DFT results

InGaZnO4 (amorphous, low density, 5.24 g/cm³), 13 O atoms (those within 4 Å of the defect) at an O vacancy (charge +2; the missing O was bonded to 2 Ga and 1 Zn; nearest metals Zn at 2.3 Å, Ga at 2.5 Å, Ga at 2.7 Å, In at 3.3 Å and Ga at 3.8 Å) | r²SCAN (remark: not checked against measurements; a learned potential made the glass; includes a lasting rearrangement of the glass; without the cell's charged background, about 0.2 eV higher per unit of positive charge) | average initial-state O 1s BE shift vs. the same atoms in the defect-free cell 0.00 eV